DFT results

DFT-r2SCAN gives trigonal Cm2O2S (space group P-3m1) a heat of formation of -3.3 eV/atom.
r2SCAN+U gives K4Mn3F12 (space group I41/amd) an average electron effective mass of 12.00 m_0.
DFT-r2SCAN gives Ca3Pt4As4 (space group Pmmm) a second-order elastic constant C11 of 116 GPa, a second-order elastic constant C12 of 48.4 GPa, a second-order elastic constant C13 of 65.1 GPa, a second-order elastic constant C22 of 187 GPa, a second-order elastic constant C23 of 104 GPa and a second-order elastic constant C33 of 215 GPa.
DFT-r2SCAN predicts that orthorhombic Ir3Rh2Ba2B4 (space group Fmmm) has an electronic density of states N(E_F) with SO coupling of 0.34 per eV per atom.
DFT-r2SCAN predicts that orthorhombic InAu4GeSb2 (space group Fmmm) has an imaginary dielectric function ε_2 (interband only) at 3 eV of 7.0 and an imaginary dielectric function ε_2 (interband only) at 5 eV of 3.3.
DFT-r2SCAN predicts that monoclinic Ag2Ca6Sr (space group C2/m) has a V/N of 37 Å^3/atom.
r2SCAN+rVV10 predicts that triclinic Hg5Sb2Br5 (space group P-1) has a mean Bader basin volume V_Bader of Hg of 29.2 Å^3, a mean Bader basin volume V_Bader of Sb of 25.4 Å^3 and a mean Bader basin volume V_Bader of Br of 32.9 Å^3.
DFT-HSE06 gives full-Heusler SnNiRh2 a theoretical E_g of 0.0 eV.
DFT-HSE06 gives GaCl2 (space group Pnna) a theoretical direct gap E_g^dir of 4.55 eV and a theoretical band gap including spin-orbit coupling of 4.54 eV.
DFT-r2SCAN gives Ti2Co (space group I4/mmm) a bulk elastic modulus of 138 GPa.
DFT-r2SCAN gives CaTaNi10 (space group Pmmm) a spontaneous magnetization of 0.28 T and a spin polarization ratio at the Fermi level of -47 %.
r2SCAN+rVV10 predicts that triclinic C14H6K2O18Tb2 (space group P-1) has a m_e* (DOS) of 9.0 m_0, an electron effective density of states (Nc) at 300 K of 6.8e+20 per cm³, a splitting between the lowest and second-lowest conduction bands of 0.38 eV, a m_h* of 8.4 m_0, a density-of-states mass m_d* for holes of 7.2 m_0 and a N_v at 300 K of 4.9e+20 per cm³.